Simulation summary

According to r²SCAN+rVV10, CoCp2 adsorbed on bare α-Al2O3(0001) (coverage 0.73 per nm², intact) (remark: partly dissociated, with a bond stretched by over 18%; a dense layer's value rather than a lone molecule's) has a shortest bond from adsorbate Co to surface O of 2.01 Å, a shortest bond from adsorbate C to surface Al of 2.07 Å, a largest change in Co-C bond length on adsorption of 2.077 Å and a largest change in C-C bond length on adsorption of 0.050 Å.